DFT results

| Formula | Case | Method | Remark | Result |
|---|---|---|---|---|
| O-site N with added H close to the a-Al$_2$O$_3$/a-In$_3$GaZn$_2$O$_8$ interface | 6.9 Å into the a-In$_3$GaZn$_2$O$_8$ from interface 1 | HSE | one site in one model; a metastable level; the glass itself may hold the carrier; its depth differs with its charge; this method missed its lab check | transition level above valence band of amorphous In3GaZn2O8 (+2/+1) 1.63 eV |
| Zn on Hf's site near the interface of amorphous HfO2 on amorphous In3GaZn2O8 | 2.0 Å into the amorphous HfO2 from interface 1, at a site bonded to 8 O | HISS | one site in one model; a metastable level in HSE06; includes a wider rearrangement of the stack; not converged with the cell's size; the same calculation in HSE06 missed its lab check | transition level above valence band of amorphous In3GaZn2O8 (-1/-2) 1.83 eV |